First-principles data

Q: What does DFT-PBE give for the (11-20) surface of InGaAl2N4 (P3m1) (8.1 Å film)?
A: The electron affinity (EA) is 4.15 eV.

Task: estimate the PBE0@PBE result for the delta-H4NBr (110) surface (5.6 Å film).
Answer: electron affinity (EA) 1.24 eV

Q: What does DFT (LDA) give for a two-dimensional crystal of monoclinic NiV2O6 (C2/m, No. 12) (2 layers)?
A: The electron affinity (EA) is 5.92 eV.

Task: estimate the DFT-PBEsol result for a sheet of InSe.
Answer: electron affinity (EA) 3.68 eV

Q: What does DFT (LDA) give for a two-dimensional crystal of monoclinic Ge2Bi3SbTe8 (Pm, No. 6) (2 layers) (remark: doubtful)?
A: The electron affinity (EA) is 4.47 eV.

Q: What does DFT-PBEsol give for the InSb-I (110) surface (14.1 Å film)?
A: The electron affinity (EA) is 4.08 eV.
Experiment gives the (110) surface of InSb (F-43m) an electron affinity of 4.59 eV (single crystal, (110) face, photoelectric threshold minus gap).

Task: estimate the AM05 result for the monoclinic YNbO4 (001) surface (P2/c, No. 13) (5.3 Å film).
Answer: electron affinity (EA) 2.95 eV

Task: estimate the PBE+D3(BJ) result for a sheet of Hf2ZrS6 (P-31m) (1 layer).
Answer: electron affinity (EA) 5.19 eV

Task: estimate the PBE+D3(BJ) result for a two-dimensional crystal of monoclinic In4TeSeS2 (Cm, No. 8) (1 layer) (remark: doubtful).
Answer: electron affinity (EA) 4.20 eV

Task: estimate the DFT-PBE result for a sheet of AlN.
Answer: electron affinity (EA) 2.42 eV

Task: estimate the DFT-PBE result for the rhombohedral Sr2NF (11-20) surface (R-3m, No. 166) (7.6 Å film).
Answer: electron affinity (EA) 1.85 eV

Task: estimate the DFT-r2SCAN result for the (110) surface of Na2PtH6 (Fm-3m) (7.7 Å film).
Answer: electron affinity (EA) 2.31 eV

Task: estimate the DFT-PBEsol result for the orthorhombic SnPbGe2 (100) surface (Pmn21, No. 31) (4.4 Å film).
Answer: electron affinity (EA) 4.22 eV

Q: What does PBE+D3(BJ) give for the trigonal MgZnSe2 (11-20) surface (P3m1, No. 156) (10.4 Å film)?
A: The electron affinity (EA) is 3.60 eV.

Q: What does RPBE give for a two-dimensional crystal of InGa2Sb3Te9 (remark: doubtful)?
A: The electron affinity (EA) is 4.48 eV.

Task: estimate the HSE06@PBE result for a two-dimensional crystal of monoclinic Mo3SeS5 (Cm, No. 8) (1 layer) (remark: doubtful).
Answer: electron affinity (EA) 3.48 eV

Q: What does DFT-PBE give for a two-dimensional crystal of orthorhombic WMoSe4 (Pmmn, No. 59) (5 layers)?
A: The electron affinity (EA) is 4.00 eV.

Q: What does optB88-vdW give for the β-NaFeO2-type ZnGeN2 (100) surface (5.5 Å film)?
A: The electron affinity (EA) is 4.45 eV.

Task: estimate the DFT (LDA) result for a two-dimensional crystal of monoclinic Hf2SSe3 (Pm, No. 6) (2 layers).
Answer: electron affinity (EA) 5.39 eV

Task: estimate the DFT-HSE06 result for a two-dimensional crystal of Cr2I3Br3 (remark: doubtful).
Answer: electron affinity (EA) 4.71 eV

Q: What does DFT-PBE give for the trigonal Mg2ZnSTe2 (11-20) surface (P3m1, No. 156) (4.3 Å film)?
A: The electron affinity (EA) is 3.26 eV.

Q: What does HSE06@PBE give for the wurtzite ZnO (10-10) surface (P63mc, No. 186) (5.7 Å film)?
A: The electron affinity (EA) is 4.32 eV.
When it is measured, the electron affinity is 4.6 eV (single crystal, (10-10) face, sputtered and annealed, extrapolated to time zero after annealing, ARUPS).

Q: What does PBE+D3(BJ) give for a two-dimensional crystal of monoclinic SnGeS2Se2 (Pm, No. 6) (2 layers) (remark: doubtful)?
A: The electron affinity (EA) is 5.41 eV.

Task: estimate the SCAN result for the orthorhombic SnGeSe2 (110) surface (Cmc21, No. 36) (12.5 Å film).
Answer: electron affinity (EA) 3.66 eV